First-principles data

Hf2TaW2C5 [C2/m]
functional: DFT-r2SCAN
density: 14.20 g/cm3
⟨d_NN⟩: 2.193 Å
a: 10.54 Å
unit cell dimension b: 3.157 Å
lattice parameter c: 7.817 Å
β (conventional cell): 119.7 degrees

ordered CdS0.5Se0.5 [P3m1], neutral vacant Cd site (next to 1 S and 3 Se), 36-atom supercell, elemental reference states
functional: DFT-PBEsol
ΔE_f: 3.3 eV

2H-WTe2 [P63/mmc], sheet, 1 layer
functional: HSE06@PBE
conduction band minimum below the vacuum level: 3.2 eV

TiTa2NbCo8 [P3m1]
functional: DFT-r2SCAN
remark: doubtful
mean density of states in a window of roughly ±0.4 eV centred on E_F: 1.264 states/eV per atom
electron spin polarization in an energy window around E_F: -20.49 %
max. atomic spin moment m_s: 1.443 Bohr magnetons